gaseous InCl2(dmp), dmp: 3-dimethylaminopropyl | PBE0-D3(BJ) | permanent dipole moment 6.46 D | E_HOMO -7.42 eV | calculated HOMO-LUMO energy gap 6.65 eV | zero-point vibrational energy 449.2 kJ/mol | S°_298 466 J/(mol K) | harmonic wavenumber of the most intense infrared absorption 3022 cm⁻¹